First-principles data

Rh2Se3 (space group R-3c) / DFT (r2SCAN) / density: 7.74 g/cm³ / energy above competing phases: 6 meV/atom / cohesive energy: 4.20 eV/atom / states at Fermi level: 0.05 per eV per atom
Co2AlGe2 (cobalt aluminum germanide) (space group P-3m1) / DFT (r2SCAN) / volume: 13 Å³/atom